Computed values

- Al on Si's site near the interface of nitrided SiO2 on the polar faces of 4H-SiC, 3.1 Å into the 4H-SiC from interface 1, the Si face, (0001), of 4H-SiC against nitrided SiO2: HSE06 (remark: one site in one model; this method missed its lab check) position of the 0/-1 charge transition level relative to the valence-band maximum of 4H-SiC 0.20 eV